Simulation summary

TiV2C2 (R-3m) by PET-OMAD-S (machine-learned potential) => elastic constant C44 88.86 GPa, isotropic Poisson ratio (VRH) 0.280, vL (polycrystal) 8.127 km/s, speed of sound (shear waves, polycrystal) 4.494 km/s, θD from elastic constants 684.7 K
TiVMn2S8 (P1) by rVV10 => magnetization M 0.50 μB per atom
TaMnNi6 (P4/mmm) by TM (remark: doubtful: it includes the strain energy of another functional's geometry) => formation energy from the elements -0.24 eV/atom
CsCrS2O8 (P-3) by PBEsol+U+SOC => highest spin moment of any atom 2.928 μ_B, maximum absolute local orbital moment 0.040 μ_B
Pb4MgSe4Te (R3m) by PET-OMAD-S (machine-learned potential) => bulk modulus B0 47 GPa
rocksaline MgWN2 by LDA (remark: doubtful) => electron effective mass 0.64 m_e
GdCuIn (P-62m) by SevenNet-l3i5 (machine-learned potential) => Hill-averaged shear modulus GH 18.27 GPa, VRH Young's modulus 50.47 GPa, elastic constant C11 101.6 GPa, elastic constant C12 51.91 GPa, elastic constant C13 67.53 GPa, elastic constant C33 70.38 GPa
HfSnPtTe6 (P3m1) by r2SCAN+D3(BJ) => average DOS within approximately ±0.2 eV of the Fermi level 0.274 states/eV per atom